Task: estimate the a mean-field microkinetic model on r²SCAN+rVV10//rev-vdW-DF2 (worse than guessing on published processes) result for thermal atomic layer deposition of ruthenium on Ru(0001) from CpRu(CO)2CH3 followed by O3 and then H2 (doses: 10 Pa for 2 s then 100 Pa for 10 s then 100 Pa for 10 s, with 5 s purges) (remark: this model missed its lab check; the model has no sink for the precursor's carbon, so any that stays limits growth).
Answer: ALD window lower temperature limit, 50–400 °C scan 225 °C

Task: estimate the a mean-field microkinetic model on RPBE//rev-vdW-DF2 (worse than guessing on published processes) result for thermal ALD of Rh on Rh(111) using CpRh(butadiene) followed by CH3CH2I and then H2 (doses: 10 Pa for 2 s then 100 Pa for 10 s then 100 Pa for 10 s, with 5 s purges) (remark: this model missed its lab check; the precursor already loosens a ligand as it lands; the model has no sink for the precursor's carbon, so any that stays limits growth).
Answer: ALD window lower temperature limit, 50–400 °C scan 50 °C